HSE06 ΔSCF on r2SCAN geometries run on low-density amorphous InGaZnO4 (5.53 g/cm³), In atom (neighbours O at 2.09, 2.15, 2.17, 2.19, 2.20 and 2.49 Å; nearest metal In at 3.25 Å; 2.77 Å from the defect) at interstitial H (charge +1; as a hydroxyl; nearest metals In at 2.6 Å, Zn at 2.7 Å, In at 2.8 Å, Ga at 3.0 Å and In at 3.1 Å) (remark: not checked against measurements; a learned potential made the glass; without the cell's charged background, about 0.2 eV higher per unit of positive charge) finished: core-level In 3d binding-energy shift (relative to its element's mean in the defect-free film) = -0.07 eV